Calculated properties

crystal; space group; case; functional; calculated bandgap energy [eV]
ZrNb3Fe; R3m; -; PBEsol; 0.00
SrMg2NiF8; P2/m; spins up-up-down; r2SCAN; 3.43
Hf5C4As; Immm; -; HSE06; 0.00
C10H4Cl2N4Se4; P21/c; on the lattice of C10H4Cl2N4S4; HSE06+D3; 2.06